At the optB88-vdW//r²SCAN+rVV10 level, MoF6 adsorbed on a full inhibitor layer of (dimethylamino)trimethylsilane (bound by SiMe3(NMe2) + H* → SiC3H9* + C2H7N; 2.8 per nm²), less one molecule per cell, on a-SiO2 with a surface OH coverage of 4.1 per nm² (supercell area of 1.45 nm²) (remark: not checked against measurements; one patch of a glass that a learned potential made; the slab has a lower form) shows a molecular adsorption energy (negative if bound) of -0.52 eV.